- Ni₂ZnZr₂ (space group P4/mbm): r²SCAN average QTAIM atomic volume of Zr 14.2 Å^3, average QTAIM atomic volume of Ni 16.9 Å^3, average QTAIM atomic volume of Zn 17.9 Å^3
- Y6GeS4 (space group Cmcm): r²SCAN average QTAIM atomic volume of Y 17.5 Å^3, average QTAIM atomic volume of Ge 37.9 Å^3, average QTAIM atomic volume of S 27.0 Å^3
- Ag₃Ca₂Ga₄Zn (space group P-4m2): r²SCAN average QTAIM atomic volume of Ca 14.8 Å^3, average QTAIM atomic volume of Ag 24.2 Å^3, average QTAIM atomic volume of Zn 18.2 Å^3, average QTAIM atomic volume of Ga 20.3 Å^3
- CaAu2Zn2 (space group I4/mmm): r²SCAN average QTAIM atomic volume of Ca 14.4 Å^3, average QTAIM atomic volume of Au 26.8 Å^3, average QTAIM atomic volume of Zn 16.2 Å^3
- Ti4C3 (space group C2/m): r²SCAN average QTAIM atomic volume of Ti 9.9 Å^3, average QTAIM atomic volume of C 13.6 Å^3
- Co₄Fe (space group I4/m): r²SCAN average QTAIM atomic volume of Fe 10.6 Å^3, average QTAIM atomic volume of Co 11.3 Å^3
- AmN₂O₂Si₂ (space group P1): r²SCAN average QTAIM atomic volume of Am 22.1 Å^3, average QTAIM atomic volume of Si 3.0 Å^3, average QTAIM atomic volume of O 15.3 Å^3, average QTAIM atomic volume of N 16.0 Å^3
- AuGa₂GeSr (space group Imm2): r²SCAN average QTAIM atomic volume of Sr 19.1 Å^3, average QTAIM atomic volume of Au 27.3 Å^3, average QTAIM atomic volume of Ga 19.4 Å^3, average QTAIM atomic volume of Ge 21.8 Å^3
- Ir₃Nb₁₂Ta (space group Pmmm): r²SCAN average QTAIM atomic volume of Ta 20.0 Å^3, average QTAIM atomic volume of Nb 15.5 Å^3, average QTAIM atomic volume of Ir 24.1 Å^3
- AgP3S6 (space group P2/c): r²SCAN+rVV10 average QTAIM atomic volume of Ag 18.6 Å^3, average QTAIM atomic volume of P 12.5 Å^3, average QTAIM atomic volume of S 26.7 Å^3
- Ca6N3Br2F (space group P-3m1): r²SCAN average QTAIM atomic volume of Ca 13.2 Å^3, average QTAIM atomic volume of N 21.0 Å^3, average QTAIM atomic volume of Br 32.2 Å^3, average QTAIM atomic volume of F 16.7 Å^3
- Ca₆RuTe₂ (space group P-62m): r²SCAN+rVV10 average QTAIM atomic volume of Ca 16.9 Å^3, average QTAIM atomic volume of Ru 62.0 Å^3, average QTAIM atomic volume of Te 50.8 Å^3
- Pt₈Y (space group I4/mmm): r²SCAN average QTAIM atomic volume of Y 11.7 Å^3, average QTAIM atomic volume of Pt 16.7 Å^3
- Se₈Ti₄Zr (space group R-3m): r²SCAN average QTAIM atomic volume of Zr 13.6 Å^3, average QTAIM atomic volume of Ti 10.2 Å^3, average QTAIM atomic volume of Se 28.8 Å^3
- half-Heusler MnPdTe: r²SCAN average QTAIM atomic volume of Mn 13.9 Å^3, average QTAIM atomic volume of Pd 20.0 Å^3, average QTAIM atomic volume of Te 29.1 Å^3
- Hf2Ti3Ga4 (space group P21/c): r²SCAN average QTAIM atomic volume of Hf 16.3 Å^3, average QTAIM atomic volume of Ti 11.7 Å^3, average QTAIM atomic volume of Ga 21.9 Å^3
- YPd4Au5 (space group C2/m): r²SCAN average QTAIM atomic volume of Y 13.5 Å^3, average QTAIM atomic volume of Pd 16.4 Å^3, average QTAIM atomic volume of Au 18.9 Å^3
- Au₂Pd₉Zr (space group P4/mmm): r²SCAN average QTAIM atomic volume of Zr 12.1 Å^3, average QTAIM atomic volume of Pd 15.7 Å^3, average QTAIM atomic volume of Au 17.5 Å^3
- Au₅Sr (space group P6/mmm): r²SCAN average QTAIM atomic volume of Sr 19.0 Å^3, average QTAIM atomic volume of Au 21.8 Å^3
- Cu₂HfSTe₂ (space group C2/m): r²SCAN average QTAIM atomic volume of Cu 14.4 Å^3, average QTAIM atomic volume of Hf 14.2 Å^3, average QTAIM atomic volume of Te 36.3 Å^3, average QTAIM atomic volume of S 26.9 Å^3
- As₂Pb₂S₅ (space group P2₁): r²SCAN average QTAIM atomic volume of Pb 25.0 Å^3, average QTAIM atomic volume of As 19.9 Å^3, average QTAIM atomic volume of S 26.8 Å^3
- Ca3MgAu2 (space group Immm): r²SCAN average QTAIM atomic volume of Ca 15.8 Å^3, average QTAIM atomic volume of Mg 19.3 Å^3, average QTAIM atomic volume of Au 45.9 Å^3
- Mg₃NiPd₂ (space group P4/mmm): r²SCAN average QTAIM atomic volume of Mg 5.5 Å^3, average QTAIM atomic volume of Ni 22.9 Å^3, average QTAIM atomic volume of Pd 25.5 Å^3
- As₂CuSr (space group Cmcm): r²SCAN average QTAIM atomic volume of Sr 18.7 Å^3, average QTAIM atomic volume of Cu 14.5 Å^3, average QTAIM atomic volume of As 25.7 Å^3
- ScMnPd14 (space group P4/mmm): r²SCAN average QTAIM atomic volume of Sc 9.6 Å^3, average QTAIM atomic volume of Mn 10.8 Å^3, average QTAIM atomic volume of Pd 15.8 Å^3
- La2AgAu3Sn4 (space group P-4m2): r²SCAN average QTAIM atomic volume of La 24.6 Å^3, average QTAIM atomic volume of Ag 21.4 Å^3, average QTAIM atomic volume of Au 26.8 Å^3, average QTAIM atomic volume of Sn 23.4 Å^3
- GaNbSi (space group Cmcm): r²SCAN average QTAIM atomic volume of Nb 14.6 Å^3, average QTAIM atomic volume of Ga 15.5 Å^3, average QTAIM atomic volume of Si 16.0 Å^3
- BiLiPd₆ (space group P4/mmm): r²SCAN average QTAIM atomic volume of Li 3.3 Å^3, average QTAIM atomic volume of Pd 17.6 Å^3, average QTAIM atomic volume of Bi 17.6 Å^3
- AgAl₁₂Ga₃ (space group P4/mmm): r²SCAN average QTAIM atomic volume of Ag 20.9 Å^3, average QTAIM atomic volume of Ga 19.2 Å^3, average QTAIM atomic volume of Al 15.7 Å^3
- ZrTaZn6 (space group P4/mmm): r²SCAN average QTAIM atomic volume of Zr 14.7 Å^3, average QTAIM atomic volume of Ta 16.4 Å^3, average QTAIM atomic volume of Zn 15.5 Å^3
- TiTaSi (space group Fddd): r²SCAN average QTAIM atomic volume of Ti 11.3 Å^3, average QTAIM atomic volume of Ta 18.2 Å^3, average QTAIM atomic volume of Si 17.8 Å^3
- Pd₆Pr₃Sb₅ (space group Pmmn): r²SCAN average QTAIM atomic volume of Pr 21.1 Å^3, average QTAIM atomic volume of Pd 20.3 Å^3, average QTAIM atomic volume of Sb 24.7 Å^3